DFT results

compound & space group & case & functional & result \\
\hline
ZrPd2O6 & P-31m & +1% uniaxial strain along [1-100] & GGA-PBEsol & energy relative to the unstrained structure 0.720 meV atom⁻¹; axial stress under uniaxial loading (tensile positive) 2.085 GPa \\
Sc2SbAsO6 & R3m & +1.6% biaxial strain in the (10-10) plane, other dimensions held & r2SCAN meta-GGA & energy relative to the unstrained structure 4.412 meV atom⁻¹; mean in-plane stress (negative in compression) 2.913 GPa \\
ScInN2 & R-3m & +1.5% biaxial strain in the (0001) plane, other dimensions held & r2SCAN meta-GGA & energy relative to the unstrained structure 7.761 meV atom⁻¹; mean in-plane stress (negative in compression) 7.079 GPa \\
Be6S5O & P31m & +1.6% biaxial strain in the (0001) plane & r2SCAN+D3(BJ) & energy relative to the unstrained structure 5.425 meV atom⁻¹; mean in-plane stress (negative in compression) 4.131 GPa \\
silicon monophosphide & R-3m & +1% biaxial strain in the (0001) plane & rev-vdW-DF2 & energy relative to the unstrained structure 2.438 meV atom⁻¹; mean in-plane stress (negative in compression) 1.880 GPa \\
In3GaP3Sb & R3m & +3% uniaxial strain along [1-100], other dimensions held & r2SCAN+SOC & energy relative to the unstrained structure 8.371 meV atom⁻¹; axial stress under uniaxial loading (tensile positive) 3.311 GPa \\
wurtzite zinc monoxide & - & +1.5% shear strain between [0001] and [11-20] & PET-OMat-S+D3(BJ) (machine-learned potential) & energy relative to the unstrained structure 0.365 meV atom⁻¹; τ_shear 0.618 GPa \\
In2NP & P3m1 & -0.75% biaxial strain in the (0001) plane & r2SCAN meta-GGA & energy relative to the unstrained structure 1.167 meV atom⁻¹; mean in-plane stress (negative in compression) -1.241 GPa \\